BiNbReO6 (Pc) by HSE06 hybrid DFT -> mean atomic volume 13.8 Å3/atom
(10-10)-oriented Hf3 O1 surface (#167) by DFT (PBEsol) -> work function 3.25 eV
Cr2 Sn1 Te5 (#166) by r2SCAN+rVV10 -> enthalpy of formation -0.34 eV per atom
BaCu5As3 (Cmcm) by r2SCAN meta-GGA -> mean atomic volume 17.2 Å3/atom
Br4 Cu1 In1 Xe1 (#13) by r2SCAN+rVV10 -> enthalpy of formation -0.63 eV per atom
B8 Lu1 Rh8 Y1 (#115) by r2SCAN meta-GGA -> net spin moment 0.00 μB per atom
Ge1 La2 Te4 (#62) by r2SCAN+rVV10 -> calculated smallest valence-to-conduction band separation at the same k-point 0.83 eV
Ni1 Te4 Ti1 (#156) by r2SCAN+rVV10 -> net spin moment 0.00 μB per atom
HfNb3S2 (Pmma) by r2SCAN meta-GGA -> rigidity modulus 45.8 GPa, Young modulus 113 GPa
FeNi2Sn3 (Cmmm) by r2SCAN meta-GGA -> enthalpy of formation -0.04 eV per atom
Hf1 Re10 W2 Zr5 (#160) by r2SCAN meta-GGA -> ρ_calc 15.08 g/cm^3, energy relative to the most stable decomposition products 13 meV atom⁻¹, E_coh per atom 7.37 eV per atom, DOS(EF) 0.96 per eV per atom
B1 Mn1 Y1 (#63) by r2SCAN+rVV10 -> maximum magnetic moment on an individual atom 3.90 Bohr magnetons, spontaneous magnetization 0.00 T, absolute DOS spin polarization at EF 0.00 %, energetic preference for ferromagnetism over the lowest-lying alternative ordering -104.8 meV per magnetic atom
Al2 Mg2 Mn1 (#139) by r2SCAN meta-GGA -> enthalpy of formation -0.09 eV per atom
InBS3 (P-1) by r2SCAN+rVV10 -> net spin moment 0.00 μB per atom
Ga1 La1 O6 W1 (#176) by r2SCAN meta-GGA -> net spin moment 0.00 μB per atom
Ce1 O6 Si2 (#162) by r2SCAN meta-GGA -> ρ_calc 5.19 g/cm^3, energy relative to the most stable decomposition products 112 meV atom⁻¹, E_coh per atom 6.51 eV per atom
NaTi2Se3 (P63/mmc) by r2SCAN meta-GGA -> net spin moment 0.00 μB per atom
B1 Co1 Mn1 O5 (#14) by r2SCAN+U -> enthalpy of formation -1.79 eV per atom
W2O3 (tungsten(III) oxide) (#167), (01-12) surface plane by r2SCAN meta-GGA -> specific surface energy 2.12 J/m²
Fe2AlVO6 (Pna21) by r2SCAN+U -> incompressibility 194 GPa
Cu1 Hg1 O2 (#88) by HSE06 hybrid DFT -> calculated band gap 2.06 eV
Ba1 Ni2 O6 Si1 (#13) by r2SCAN+U (remark: the magnetic order is undecided) -> net spin moment 0.06 μB per atom
Co2 Nb1 Si1 (#11) by r2SCAN meta-GGA (remark: the magnetic order is undecided) -> maximum magnetic moment on an individual atom 1.74 Bohr magnetons, spontaneous magnetization 0.47 T, absolute DOS spin polarization at EF 21 %, energetic preference for ferromagnetism over the lowest-lying alternative ordering 3 meV per magnetic atom
Au1 Ga1 Hf1 O3 (#14) by r2SCAN meta-GGA -> ρ_calc 10.24 g/cm^3, energy relative to the most stable decomposition products 70 meV atom⁻¹, E_coh per atom 5.96 eV per atom
Cu3InO3 (C2/c) by r2SCAN meta-GGA -> net spin moment 0.00 μB per atom
Co1 Mg1 O3 Pd1 (#12) by r2SCAN+U -> calculated band gap 0.00 eV
As2 Cu1 Y1 Zn1 (#156) by HSE06, on r2SCAN's cells -> HSE06 gap pressure coefficient ∂Eg/∂p -27.0 meV per GPa, dE_g/d(ln V) (HSE06) 2.35 eV
Hf2 N4 Ti1 (#62) by r2SCAN+rVV10 -> ρ_calc 10.30 g/cm^3, energy relative to the most stable decomposition products 42 meV atom⁻¹, E_coh per atom 7.20 eV per atom
Cu19 Pd7 Pt6 (#166) by r2SCAN meta-GGA -> enthalpy of formation -0.12 eV per atom
Fe2 Pd3 (#63) by r2SCAN meta-GGA -> incompressibility 172 GPa
Al3 Mn2 Ni1 (#164) by r2SCAN meta-GGA -> net spin moment 1.08 μB per atom
K9 N1 O15 Si3 Sr2 (#146) by HSE06 hybrid DFT -> calculated smallest valence-to-conduction band separation at the same k-point 2.64 eV, calculated Eg (with SOC) 2.64 eV